Relaxed structures from a DFT study of Au on Ga's site at the As core of the perfect 60° dislocation in GaAs (F-43m)

They can include metastable forms and reference structures, such as a clean host or a free molecule. Learned potentials proposed many of the starting structures, and made any amorphous part.

The defect in the dipole's cell (As288AuGa287, charge -1, net moment 1 μB), relaxed in r2SCAN:
576
Lattice="18.9511 -19.7375 -0.8986 22.6495 19.7375 0.508 0 0 16.0337" pbc="T T T"
As 24.81 -0.422 -0.208
As 23.008 -3.696 0.029
Ga 18.332 -2.87 0.023
Ga 25.316 -2.859 0.027
As 16.097 -3.746 0.113
As 20.666 -16.863 0.188
Ga 23.055 -16.039 0.168
As 23.198 -13.563 0.227
As 25.605 -10.26 0.241
Ga 20.927 -9.445 0.224
As 20.869 -6.983 0.172
As 27.956 -6.907 0.22
Ga 16.262 -6.189 0.23
Ga 23.175 -6.159 0.153
As 30.34 -3.426 0.192
Ga 16.131 -16.042 0.252
As 16.284 -13.588 0.311
Ga 25.556 -12.751 0.257
Ga 18.585 -12.74 0.256
As 18.625 -10.281 0.263
Ga 27.951 -9.424 0.287
Ga 30.299 -5.976 0.287
Ga 14.068 -9.486 0.37
As 14.009 -7.063 0.373
Ga 11.654 -3.044 0.423
As 11.782 -10.287 0.485
Ga 32.882 -2.734 0.493
As 11.163 -0.691 0.473
Ga 9.47 -6.356 0.595
As 40.449 -0.438 0.64
As 7.163 -7.05 0.706
As 9.462 -3.976 0.697
As 33.52 -0.318 0.718
Ga 35.926 0.437 0.671
Ga 5.182 -2.849 0.835
As 36.472 2.86 0.822
Ga 34.442 7.041 0.943
As 5.753 -0.445 1.032
Ga 8.213 0.294 1.003
Ga 1.225 0.437 1.009
Ga 32.136 3.963 1.001
As 8.835 2.744 1.141
As 32.13 6.354 1.05
As 29.897 3.114 1.156
Ga 27.561 7.08 1.244
Ga 29.814 10.281 1.151
Ga 11.336 3.461 1.296
As 11.316 6.016 1.274
Ga 13.648 6.936 1.348
As 13.658 9.456 1.29
As 27.522 9.499 1.253
Ga 22.976 10.285 1.348
Ga 25.337 13.593 1.323
Ga 25.445 3.745 1.419
As 18.405 6.159 1.424
As 25.312 6.19 1.357
Ga 20.711 6.988 1.413
As 20.671 9.448 1.379
Ga 16.002 10.279 1.358
As 23.033 12.74 1.371
As 16.067 12.765 1.357
Ga 18.428 13.561 1.392
As 18.632 16.023 1.446
As 25.515 16.042 1.396
Ga 21.008 16.865 1.445
As 16.251 2.842 1.501
As 23.207 2.866 1.52
Ga 18.551 3.695 1.517
As 14.456 -0.529 1.661
Ga 16.68 0.397 1.736
As 21.349 -0.431 1.79
As 28.267 -0.351 1.787
Ga 23.608 0.427 1.758
As 19.515 -3.708 2.047
Ga 21.79 -2.87 2.006
Ga 30.276 0.892 2.038
As 26.6 -3.646 2.073
Ga 14.933 -2.924 2.106
Ga 28.95 -2.758 2.128
As 17.213 -16.886 2.242
Ga 19.549 -16.026 2.199
Ga 22.044 -12.734 2.229
As 22.092 -10.265 2.228
Ga 24.419 -9.44 2.231
As 17.417 -7.008 2.233
As 24.383 -6.965 2.172
Ga 19.695 -6.164 2.169
Ga 26.712 -6.124 2.198
As 19.714 -13.564 2.251
Ga 15.186 -12.743 2.328
As 29.117 -10.31 2.31
Ga 17.483 -9.457 2.272
As 31.476 -6.879 2.32
As 15.205 -10.31 2.353
Ga 12.874 -6.294 2.404
As 12.763 -3.887 2.391
Ga 10.639 -9.531 2.517
Ga 33.856 -6.117 2.457
As 34.023 -3.636 2.502
As 10.612 -7.133 2.566
Ga 36.461 -2.862 2.558
Ga 6.077 -6.201 2.732
As 36.991 -0.434 2.663
Ga 39.37 0.417 2.653
As 6.17 -3.77 2.82
Ga 8.477 -3.085 2.752
Ga 32.572 0.718 2.76
Ga 35.465 3.775 2.843
As 35.544 6.198 2.919
As 2.282 -0.415 3.018
Ga 4.662 0.436 3.016
As 33.173 3.076 2.97
As 9.095 -0.724 3.098
As 5.213 2.865 3.089
Ga 7.658 3.623 3.124
Ga 30.995 7.108 3.08
As 30.965 9.509 3.13
Ga 28.763 3.905 3.177
As 7.759 6.118 3.169
As 28.714 6.313 3.231
Ga 10.136 6.897 3.253
As 24.112 9.458 3.345
Ga 12.486 10.329 3.274
Ga 26.394 10.309 3.272
As 26.428 12.745 3.313
As 12.656 2.706 3.351
As 26.597 2.915 3.428
As 14.872 6.125 3.377
As 21.879 6.162 3.422
Ga 17.201 6.968 3.414
Ga 24.159 7.008 3.365
As 17.177 9.445 3.371
Ga 19.507 10.265 3.383
As 19.573 12.73 3.394
Ga 21.901 13.565 3.383
As 22.101 16.023 3.443
Ga 24.435 16.892 3.411
Ga 13.131 0.245 3.538
As 19.759 2.862 3.546
Ga 14.975 3.639 3.458
Ga 22.035 3.706 3.51
Ga 27.04 0.498 3.741
As 17.877 -0.44 3.789
As 24.813 -0.425 3.8
Ga 20.142 0.417 3.76
As 23.009 -3.698 4.038
Ga 18.335 -2.875 4.034
Ga 25.317 -2.861 4.035
As 16.099 -3.746 4.124
As 20.651 -16.858 4.201
Ga 23.027 -16.019 4.192
As 23.189 -13.551 4.237
As 25.603 -10.262 4.244
Ga 20.926 -9.449 4.23
As 20.869 -6.987 4.18
As 27.955 -6.911 4.226
Ga 16.267 -6.193 4.242
Ga 23.174 -6.159 4.159
As 30.34 -3.429 4.198
Ga 16.131 -16.04 4.26
As 16.28 -13.585 4.321
Ga 25.551 -12.753 4.26
Ga 18.583 -12.741 4.264
As 18.622 -10.283 4.271
Ga 27.95 -9.429 4.292
Ga 30.299 -5.98 4.293
Ga 14.08 -9.518 4.376
As 14.028 -7.101 4.374
Ga 11.648 -3.059 4.401
As 11.795 -10.324 4.484
Ga 32.882 -2.734 4.499
As 11.14 -0.691 4.487
Ga 9.47 -6.398 4.598
As 7.156 -7.064 4.71
As 9.469 -4.014 4.708
As 40.438 -0.437 4.652
As 33.519 -0.316 4.723
Ga 35.925 0.441 4.675
Ga 5.16 -2.864 4.843
As 36.47 2.865 4.83
Ga 34.449 7.012 4.947
As 5.686 -0.442 5.047
Ga 8.099 0.323 5.028
Ga 1.208 0.443 5.028
Ga 32.135 3.954 5.007
As 32.131 6.343 5.057
As 8.802 2.735 5.155
As 29.898 3.105 5.163
Ga 29.812 10.266 5.157
Ga 11.325 3.439 5.302
As 11.308 5.997 5.287
Ga 27.559 7.072 5.252
As 13.654 9.446 5.299
As 27.518 9.491 5.26
Ga 25.327 13.587 5.332
Ga 25.445 3.74 5.426
As 18.397 6.15 5.433
As 25.31 6.186 5.364
Ga 13.644 6.924 5.357
Ga 20.705 6.98 5.421
As 20.665 9.442 5.387
Ga 15.999 10.273 5.366
Ga 22.969 10.279 5.356
As 23.024 12.736 5.379
As 16.064 12.76 5.366
Ga 18.425 13.557 5.402
As 25.495 16.039 5.403
As 16.237 2.833 5.508
As 23.207 2.862 5.527
Ga 18.545 3.684 5.526
As 18.628 16.02 5.457
Ga 21.001 16.864 5.46
As 14.371 -0.535 5.719
Ga 16.632 0.385 5.75
As 21.354 -0.436 5.794
As 28.268 -0.354 5.795
Ga 23.612 0.424 5.764
Ga 21.791 -2.876 6.017
As 19.514 -3.712 6.058
As 26.602 -3.647 6.081
Ga 14.943 -2.926 6.119
Ga 28.951 -2.761 6.135
Ga 30.279 0.885 6.051
Ga 19.544 -16.021 6.217
Ga 22.04 -12.729 6.244
As 22.091 -10.262 6.237
Ga 24.417 -9.435 6.235
As 17.418 -7.013 6.245
As 24.383 -6.962 6.177
Ga 19.696 -6.168 6.179
Ga 26.713 -6.124 6.204
As 17.208 -16.884 6.252
As 19.712 -13.561 6.262
Ga 15.185 -12.744 6.345
As 29.116 -10.309 6.317
Ga 17.483 -9.462 6.284
As 31.475 -6.88 6.327
As 12.789 -3.937 6.34
As 15.203 -10.309 6.377
Ga 12.885 -6.345 6.391
Ga 10.647 -9.586 6.51
As 10.628 -7.197 6.545
Ga 33.854 -6.117 6.465
As 34.02 -3.636 6.51
Ga 36.455 -2.862 6.567
Ga 6.06 -6.236 6.737
Ga 8.414 -3.166 6.736
As 36.98 -0.433 6.67
Ga 39.355 0.42 6.661
As 6.116 -3.804 6.829
Ga 32.576 0.718 6.77
Ga 35.465 3.777 6.858
As 35.542 6.2 6.939
As 2.268 -0.41 7.035
Ga 4.639 0.456 7.048
As 33.173 3.076 6.981
As 8.844 -0.765 7.116
As 5.194 2.88 7.104
Ga 7.631 3.641 7.141
Ga 30.992 7.093 7.086
As 30.962 9.492 7.135
Ga 28.762 3.896 7.184
As 7.751 6.131 7.174
As 28.711 6.303 7.238
Ga 10.131 6.899 7.262
Ga 12.485 10.328 7.282
Ga 26.386 10.296 7.279
As 26.412 12.73 7.321
As 12.636 2.724 7.396
As 26.595 2.91 7.436
As 14.868 6.12 7.39
As 21.877 6.158 7.429
Ga 17.201 6.964 7.424
Ga 24.157 7.002 7.372
As 17.176 9.442 7.38
As 24.106 9.45 7.352
Ga 19.507 10.263 7.393
As 19.572 12.728 7.404
Ga 21.902 13.564 7.394
Ga 24.436 16.892 7.429
Ga 14.988 3.635 7.478
Ga 22.037 3.703 7.515
As 22.101 16.022 7.455
As 19.762 2.859 7.552
Ga 13.185 0.319 7.691
Ga 27.041 0.495 7.749
As 17.881 -0.443 7.782
As 24.814 -0.428 7.807
Ga 20.147 0.414 7.758
As 23.011 -3.701 8.047
Ga 18.333 -2.877 8.045
Ga 25.318 -2.864 8.043
As 16.095 -3.753 8.135
As 20.651 -16.856 8.214
Ga 23.033 -16.018 8.232
As 23.19 -13.547 8.248
As 25.601 -10.246 8.248
Ga 20.928 -9.449 8.242
As 20.871 -6.988 8.19
As 27.956 -6.906 8.233
Ga 23.177 -6.163 8.17
As 30.34 -3.426 8.207
As 11.016 -0.901 8.237
Ga 16.13 -16.042 8.273
As 16.282 -13.588 8.335
Ga 18.584 -12.742 8.277
Ga 25.546 -12.73 8.269
As 18.624 -10.285 8.283
Ga 27.951 -9.421 8.299
Ga 16.262 -6.199 8.25
Ga 30.3 -5.976 8.301
Ga 14.07 -9.5 8.397
As 14.011 -7.077 8.404
Ga 11.641 -3.267 8.351
As 11.784 -10.303 8.516
Ga 32.882 -2.733 8.509
Ga 9.472 -6.53 8.574
As 9.458 -4.167 8.624
As 7.142 -7.101 8.71
As 40.421 -0.436 8.658
As 33.52 -0.317 8.735
Ga 35.926 0.439 8.688
As 36.47 2.863 8.842
Ga 5.169 -2.861 8.87
Ga 1.182 0.448 9.04
Ga 32.136 3.958 9.019
Ga 34.445 7.028 8.968
As 5.644 -0.42 9.081
Ga 7.994 0.43 9.125
As 32.13 6.348 9.07
As 8.784 2.793 9.172
As 29.897 3.11 9.175
Ga 29.8 10.236 9.163
As 11.305 6.024 9.303
Ga 27.554 7.06 9.26
As 13.655 9.453 9.308
As 27.507 9.475 9.266
Ga 25.333 13.59 9.345
Ga 11.343 3.482 9.363
Ga 25.443 3.736 9.435
As 18.405 6.156 9.441
As 25.305 6.18 9.372
Ga 13.649 6.933 9.373
Ga 20.712 6.985 9.429
As 20.67 9.445 9.396
Ga 16.001 10.277 9.375
Ga 22.975 10.282 9.366
As 23.029 12.738 9.389
As 16.064 12.763 9.373
Ga 18.424 13.559 9.41
As 25.503 16.042 9.421
As 16.257 2.843 9.52
As 23.205 2.86 9.535
Ga 18.561 3.692 9.532
As 18.624 16.022 9.465
Ga 20.997 16.864 9.469
As 14.415 -0.526 9.734
Ga 16.666 0.397 9.742
As 21.355 -0.437 9.796
As 28.269 -0.352 9.805
Ga 23.612 0.422 9.769
Ga 21.791 -2.876 10.023
As 19.514 -3.713 10.066
As 26.602 -3.646 10.09
Ga 14.915 -2.944 10.116
Ga 28.951 -2.758 10.145
Ga 30.278 0.889 10.06
Ga 19.546 -16.024 10.231
As 22.093 -10.262 10.249
As 24.385 -6.964 10.189
Ga 19.695 -6.169 10.187
Ga 26.713 -6.123 10.214
As 17.21 -16.885 10.264
As 19.716 -13.563 10.274
Ga 22.045 -12.729 10.259
As 29.12 -10.288 10.326
Ga 17.483 -9.462 10.292
Ga 24.421 -9.438 10.25
As 17.417 -7.013 10.253
As 31.478 -6.871 10.336
Ga 15.184 -12.741 10.354
As 15.202 -10.306 10.385
Ga 12.861 -6.286 10.422
As 12.73 -3.867 10.416
As 9.689 -0.871 10.376
Ga 10.638 -9.537 10.549
Ga 33.857 -6.112 10.474
As 34.022 -3.633 10.519
As 10.604 -7.137 10.602
Ga 8.605 -3.141 10.64
Ga 36.458 -2.861 10.578
Ga 6.105 -6.185 10.735
As 36.985 -0.433 10.683
Ga 39.362 0.419 10.68
As 6.25 -3.747 10.808
Ga 32.574 0.718 10.78
Ga 35.464 3.777 10.868
As 2.236 -0.413 11.034
As 33.172 3.076 10.991
As 35.542 6.2 10.951
Ga 4.598 0.453 11.095
As 5.224 2.876 11.124
Ga 30.994 7.106 11.1
Ga 7.669 3.687 11.196
Ga 28.763 3.903 11.195
As 7.753 6.175 11.176
As 28.713 6.311 11.249
As 30.963 9.507 11.151
Ga 10.134 6.928 11.283
Ga 12.49 10.341 11.291
Ga 26.403 10.317 11.287
As 26.449 12.756 11.325
As 12.69 2.74 11.398
As 26.596 2.915 11.446
As 14.885 6.143 11.399
As 21.884 6.166 11.439
Ga 17.211 6.979 11.432
Ga 24.164 7.012 11.381
As 17.183 9.454 11.388
As 24.12 9.463 11.361
Ga 19.512 10.269 11.4
As 19.574 12.733 11.412
Ga 21.902 13.566 11.403
Ga 24.428 16.891 11.44
Ga 15.003 3.66 11.48
Ga 22.041 3.709 11.525
As 22.097 16.022 11.463
As 19.766 2.865 11.563
Ga 13.168 0.281 11.663
As 17.892 -0.436 11.786
As 24.814 -0.425 11.816
Ga 20.154 0.419 11.76
Ga 27.041 0.498 11.758
Ga 18.327 -2.874 12.046
As 16.088 -3.749 12.135
As 23.01 -3.699 12.055
Ga 25.318 -2.861 12.052
As 20.659 -16.86 12.224
Ga 23.043 -16.023 12.229
As 20.871 -6.986 12.199
As 27.956 -6.903 12.244
Ga 23.177 -6.162 12.179
As 30.34 -3.424 12.217
Ga 16.13 -16.04 12.282
As 16.283 -13.586 12.342
As 23.198 -13.551 12.261
Ga 18.585 -12.741 12.285
Ga 25.558 -12.74 12.289
As 18.625 -10.283 12.291
As 25.605 -10.252 12.267
Ga 20.928 -9.447 12.251
Ga 27.951 -9.418 12.312
Ga 16.261 -6.194 12.256
Ga 30.3 -5.974 12.311
Ga 14.069 -9.491 12.401
As 14.009 -7.068 12.407
Ga 11.632 -2.997 12.446
As 11.045 -0.62 12.363
As 11.786 -10.3 12.527
Ga 32.882 -2.732 12.518
Ga 9.46 -6.312 12.616
As 7.164 -7.036 12.728
As 9.443 -3.914 12.74
As 40.435 -0.437 12.676
As 33.519 -0.316 12.744
Ga 35.925 0.44 12.698
Ga 5.184 -2.899 12.844
As 36.47 2.864 12.851
As 5.708 -0.522 12.985
Au 7.865 0.63 13.031
Ga 32.135 3.96 13.028
Ga 34.444 7.031 12.977
Ga 1.203 0.44 13.063
As 8.927 2.857 13.137
As 32.13 6.35 13.08
As 29.897 3.111 13.184
Ga 29.818 10.29 13.174
Ga 11.374 3.532 13.336
As 11.339 6.063 13.304
Ga 27.563 7.084 13.269
As 13.667 9.475 13.316
As 27.526 9.505 13.277
Ga 25.335 13.579 13.346
Ga 25.447 3.747 13.444
As 25.315 6.193 13.382
Ga 13.664 6.964 13.379
Ga 20.714 6.989 13.439
As 20.672 9.448 13.404
Ga 16.01 10.29 13.384
Ga 22.976 10.281 13.373
As 23.032 12.734 13.394
As 16.07 12.772 13.383
Ga 18.43 13.564 13.42
As 25.517 16.02 13.409
As 16.259 2.854 13.529
As 23.21 2.867 13.545
Ga 18.56 3.7 13.544
As 18.408 6.163 13.45
As 18.629 16.024 13.475
Ga 21.002 16.866 13.481
As 14.47 -0.513 13.702
As 21.354 -0.431 13.806
As 28.267 -0.35 13.815
Ga 16.694 0.413 13.754
Ga 23.612 0.428 13.778
Ga 21.788 -2.871 14.029
As 19.51 -3.708 14.07
As 26.601 -3.644 14.1
Ga 14.931 -2.92 14.128
Ga 30.277 0.89 14.071
Ga 19.547 -16.024 14.233
As 24.385 -6.963 14.2
Ga 19.693 -6.164 14.194
Ga 26.713 -6.122 14.225
Ga 28.951 -2.757 14.155
As 17.211 -16.886 14.27
As 19.717 -13.563 14.28
Ga 22.046 -12.729 14.263
As 22.094 -10.261 14.257
As 29.12 -10.293 14.336
Ga 17.483 -9.458 14.299
Ga 24.421 -9.437 14.261
As 17.416 -7.009 14.259
As 31.478 -6.871 14.346
Ga 15.184 -12.737 14.359
As 15.202 -10.302 14.389
Ga 12.864 -6.263 14.421
As 12.75 -3.848 14.414
Ga 10.634 -9.506 14.54
Ga 33.857 -6.112 14.483
As 34.022 -3.633 14.528
As 10.602 -7.102 14.587
Ga 36.457 -2.862 14.586
As 36.985 -0.434 14.691
Ga 39.361 0.418 14.687
Ga 6.095 -6.175 14.763
As 6.205 -3.745 14.845
Ga 8.487 -2.922 14.814
Ga 32.574 0.719 14.789
Ga 35.464 3.778 14.876
As 9.2 -0.582 15.021
As 2.316 -0.419 15.038
Ga 4.729 0.407 15.022
As 33.172 3.077 14.999
As 35.543 6.202 14.957
As 5.257 2.851 15.101
Ga 7.716 3.642 15.132
Ga 30.995 7.117 15.105
Ga 28.763 3.91 15.202
As 7.767 6.139 15.199
As 30.964 9.52 15.156
As 28.715 6.319 15.256
Ga 10.14 6.92 15.284
Ga 12.49 10.34 15.301
Ga 26.402 10.321 15.298
As 26.443 12.757 15.338
As 12.671 2.722 15.381
As 14.882 6.137 15.404
As 21.885 6.168 15.447
Ga 17.207 6.977 15.441
Ga 24.164 7.015 15.39
As 17.183 9.453 15.396
As 24.12 9.464 15.37
Ga 19.512 10.27 15.409
As 19.579 12.734 15.42
Ga 21.909 13.568 15.409
Ga 24.459 16.892 15.434
As 26.597 2.919 15.454
Ga 14.982 3.648 15.49
Ga 22.04 3.712 15.535
As 22.118 16.024 15.466
Ga 13.15 0.248 15.591
As 19.766 2.867 15.572
As 17.899 -0.433 15.802
Ga 20.158 0.421 15.776
Ga 27.037 0.501 15.767
